DFT results

formula & space group & theory & result \\
\hline
CuPdTe3 & P-3m1 & r²SCAN+rVV10 & atomic volume 24.3 A^3/atom \\
ordered Ba0.4Ca0.6O & No. 12 & r2SCAN & theoretical density 4.79 g cm⁻³; decomposition energy (negative if stable) 43 meV/atom; crystal binding energy relative to isolated atoms 5.45 eV atom⁻¹ \\
chlorine monofluoride & No. 14 & rev-vdW-DF2 & magnetic moment 0.00 μB/atom \\
ZrCo5 intermetallic & No. 216 & PBEsol & shear modulus 83 GPa; Young's modulus 220 GPa \\